## Fe2Pd7 [Fmmm], (001) slab, 11.6 Å film
optPBE-vdW results
magnetic moment per atom: 1.0 μ_B/atom

## UPt3 [P63/mmc], (0001) slab, 9.9 Å film
DFT-r2SCAN results
remark: doubtful: the cell isn't fully relaxed
magnetic moment per atom: 0.4 μ_B/atom

## CoPd3 [P4/mmm], (110) slab, 3.8 Å film
DFT-HSE06 results
magnetic moment per atom: 0.8 μ_B/atom

## CrRu5Si4 [P4/mmm]
OFR2 results
remark: not the ground state
magnetic moment per atom: 0.2 μ_B/atom

## MgFeAlO4 [Imma]
DFT-HSE06 results
remark: not the ground state
magnetic moment per atom: 0.7 μ_B/atom
experiment: MgFeAlO4 (spinel, Fd-3m): saturation moment per atom 0.043 μB

## Ta2MnFe [P4/mmm], (110) surface, 6.4 Å film
DFT-r2SCAN results
magnetic moment per atom: 0.6 μ_B/atom

## Fe2CoNi3 [P-3m1], (10-10) slab, 6.4 Å film
DFT-PBEsol results
magnetic moment per atom: 1.5 μ_B/atom

## PrMnGe [P4/nmm]
DFT-r2SCAN results
magnetic moment per atom: 2.4 μ_B/atom

## DyAl3 [Pm-3m]
r2SCAN+SOC results
magnetic moment per atom: 1.2 μ_B/atom

## VMn5Ga4 [P4/mmm]
WC results
remark: doubtful
magnetic moment per atom: 0.9 μ_B/atom

## Mg4Co [C2/c], (001) slab, 11.7 Å film
DFT-r2SCAN results
magnetic moment per atom: 0.2 μ_B/atom

## Fe2PdMn6 [C2/m]
DFT-r2SCAN results
remark: not the ground state; doubtful
magnetic moment per atom: 0.4 μ_B/atom

## Pd4Au4Ag, (100) film, about 8 Å thick (on the ordered crystal's own axes), with Ni for the outermost Au
DFT-r2SCAN results
magnetic moment per atom: 0.4 μ_B/atom

## GdAlO3 perovskite [Pnma], (100) surface, 10.6 Å film
HSE12s results
magnetic moment per atom: 1.4 μ_B/atom

## TiVRuSn [F-43m], (110) surface, 4.4 Å film
HSE12s results
magnetic moment per atom: 0.8 μ_B/atom

## MnFe2PdNi2, (110) film, about 7 Å thick
DFT-r2SCAN results
magnetic moment per atom: 2.0 μ_B/atom